DFT results

* YLuInO2 (I4mm): rev-vdW-DF2 mean density of states in a window of roughly ±0.2 eV centred on EF 0.444 states/eV per atom
* CuAu-ordered GaAlN2, at 3 gigapascals: DD-r2SCANH calculated direct band gap 4.918 eV
* Zn2Ga2Sn2Sb5As (C2): PBEsol mean density of states in a window of roughly ±0.4 eV centred on EF 0.125 states/eV per atom
* Ba2Au2Sn (Immm): PBEsol volume 29.1 Å³ per atom
* SiGe (P-3m1): M05 calculated direct band gap 1.681 eV
* NaScIn2Cl6 (R3): GW (G0W0 from HSE06) calculated Eg 5.89 eV
* GeSi9C2 (Pmm2): r2SCAN first-shell C bond distance (max.) 2.060 Å
* HfTi2O6 (Cm): PBEsol lowest optical phonon frequency at Γ (imaginary shown as negative) -107.1 cm⁻¹, mean high-frequency relative permittivity 6.076, mean long-wavelength refractive index 2.465
* RuZnGa2 (P4/mmm): LDA calculated Eg 0.00 eV
* Cd2Ge2P3Sb (C2): r2SCAN mass density 4.956 g/cm³, mean distance to the closest neighbouring atom 2.432 Å, lattice parameter a 12.54 Å, b 5.875 Å, lattice parameter c 5.973 Å, β angle of the conventional unit cell 117.1 °
* Ag2TlGaSSe3 (P1): r2SCANh calculated Eg 0.82 eV
* Nb4ZnC2P (P-6m2): PBEsol mean density of states in a window of roughly ±0.2 eV centred on EF 0.312 states/eV per atom, Hill shear modulus 125.0 GPa, Young's modulus E in the Hill approximation 308.4 GPa, elastic stiffness constant C11 363.4 GPa, elastic stiffness constant C12 104.4 GPa, elastic stiffness constant C13 127.5 GPa
* ZrNbN2 (Pmma): HSE06 (remark: doubtful: it includes the strain energy of another functional's geometry) enthalpy of formation -1.47 eV/atom
* Ag2CuGaF6 (C2/m): HSE06 (remark: doubtful: it relaxed to a cell whose proportions differ from the given one's by over 8%) lowest optical phonon frequency at Γ (imaginary shown as negative) 17.38 cm⁻¹
* La2ZnGa (P4/mmm): r2SCAN mean density of states in a window of roughly ±0.2 eV centred on EF 0.927 states/eV per atom, average Fermi velocity 2.920 10⁵ m/s, polarization-averaged intraband plasma energy 3.394 eV, ħω_p,ab 3.117 eV, bare c-axis plasma frequency ωp,c 3.889 eV, ρ × λ (directional average) 20.56 10⁻¹⁶ Ω m²
* HgCd3O4 (Pmmm), uniaxial strain ε = -1.5% along [010]: r2SCAN first-shell Hg bond distance (max.) 2.453 Å, average transverse strain 0.628 %